DFT results

- hydroxylated m-HfO2(-111) with terminal and bridging OH coverages of 2.3 and 2.3 nm⁻², N atom (bonded to 2 C and Ta; one of 5 alike) of intact adsorbed Ta(NMe2)5, adsorbed at a surface density of 0.76 × 10¹⁴ per cm²: PBEsol ΔSCF on r2SCAN+rVV10 geometries (remark: not checked against measurements; at best metastable, as a reacted form is lower) nitrogen 1s core-level binding-energy shift relative to N bonded to 2 C and Ta in gaseous Ta[N(CH3)2]5, mean of 5 atoms of this kind -0.74 eV
- low-cristobalite SiO2(101) with surface fluorine at an areal density of 4.9 nm⁻², N atom (bonded to 2 C and Hf; one of 3 alike) of intact adsorbed Hf(NEtMe)4, adsorbed at a surface density of 0.61 × 10¹⁴ per cm²: PBEsol ΔSCF on r2SCAN+rVV10 geometries (remark: not checked against measurements) N 1s CLS (reference: N bound to 2 C and 1 Hf in gas-phase TEMAHf) 0.58 eV